Formula, Case, Functional, Remark, Result
a 4-atom In cluster on bare rutile TiO2(110), "lowest form found, unreacted with the surface", PBEsol, "the same calculation in r2SCAN+rVV10 missed its lab check; a larger cell may hold a lower, longer shape; the program warned about an electronic state; depends on the slab's thickness", E_detach (one atom to an isolated adatom) -0.62 eV
a 6-atom Al cluster on bare TiC(100), "lowest form found, unreacted with the surface", PBEsol, "the same calculation in r2SCAN+rVV10 missed its lab check; a much lower form may have been missed; a larger cell may hold a lower, longer shape", E_detach (one atom to an isolated adatom) 1.65 eV
cluster of 3 iron atoms on hydroxylated monoclinic HfO₂(1̄11) with 2.3 terminal OH per nm² and 2.3 bridging OH per nm², "most favorable adsorption geometry found, cluster unreacted with the surface", r²SCAN+rVV10, this method missed its lab check; may include a change of the surface itself; rests on an intact structure that is metastable against reacting with the surface, E_detach (one atom to an isolated adatom) 1.05 eV
InP(110)-supported Mn_3 cluster (bare support), "most favorable adsorption geometry found, cluster unreacted with the surface", r²SCAN+rVV10, this method missed its lab check; an atom lies within the surface; includes a change of depth between the clusters; the intact adatom is only metastable; rests on an intact structure that is metastable against reacting with the surface, E_detach (one atom to an isolated adatom) 0.67 eV
Nb_4/hydroxylated α-Al₂O₃(0001) with 15.3 μ-OH per nm², "most favorable adsorption geometry found, cluster unreacted with the surface", PBEsol, the same calculation in r2SCAN+rVV10 missed its lab check; may include a change of the surface itself; rests on an intact structure that is metastable against reacting with the surface, E_detach (one atom to an isolated adatom) 4.50 eV
Co5 adsorbed on NH₂-terminated α-cristobalite SiO₂(101) with 4.9 groups per nm², "most favorable adsorption geometry found, cluster unreacted with the surface", rev-vdW-DF2, "the same calculation in r2SCAN+rVV10 missed its lab check; may include a change of the surface itself; rests on an intact structure that is metastable against reacting with the surface; the surface is metastable, as it has a lower form", E_detach (one atom to an isolated adatom) 1.39 eV; energy cost of dividing into two surface-bound clusters with 3 and 2 atoms 2.57 eV